Computed values

Task: estimate the HSE result for P in place of Si at the interface of NiSi(001) on Si(001) (1.12×10¹⁴ per cm²) (remark: the contact is strongly strained; an idealized interface; the same calculation in r2SCAN failed its lab check).
Answer: energy with respect to the main interfacial site when replacing Si in the silicon interior 0.98 eV, energy difference ΔE (substitutional site in the 3rd Si atomic plane minus main interfacial site) 0.14 eV, dopant energy on the Si lattice site in the second Si atomic layer from the interface, relative to the primary interface site -0.02 eV, energy on the substitutional site in the first atomic layer of Si relative to the main interface site 0.00 eV and energy at the Si site in bulk NiSi relative to the main interface site 0.96 eV